DFT results

O vacancy with added F near the interface of orthorhombic Hf0.5Zr0.5O2(100) on amorphous SiO2, at a depth of 0.7 Å in orthorhombic Hf0.5Zr0.5O2, measured from interface 1 by HSE (remark: one site in one model; this method missed its lab check) -> (+1/0) charge transition level above the VBM of orthorhombic Hf0.5Zr0.5O2 5.36 eV, (0/-1) charge transition level above the VBM of orthorhombic Hf0.5Zr0.5O2 5.53 eV